According to rev-vdW-DF2//r²SCAN+rVV10, the reaction BuSH → SBu* + H* (by S-H scission; BuSH = butanethiol) on amorphous HfO2 with 6.7 OH per nm² (1.19 nm² cell) (remark: not checked against measurements; one patch of a glass that a learned potential made; the product is barely a minimum) has an E(adsorbed products) − E(separated reactants) of -0.65 eV. According to LAK on r²SCAN geometries, an In atom (neighbours O at 2.04, 2.13, 2.13, 2.15 and 2.16 Å; nearest metal Ga at 3.01 Å; 4.63 Å from the defect) at an O vacancy (charge +1; the missing O was bonded to 3 Ga; nearest metals Ga at 1.8 Å, Ga at 2.0 Å, Ga at 2.2 Å, In at 3.3 Å and Ga at 3.4 Å) in In-Ga-O in the amorphous phase (In:Ga at. ratio 1:2) (remark: a learned potential made the glass; this form is never the stable one in HSE06) has a local s spin magnetization inside the PAW sphere of 0.002 electrons, a spin-up minus spin-down p occupancy of the atom's PAW sphere of 0.002 electrons and an atomic d spin population ρ_d within the PAW radius of 0.001 electrons.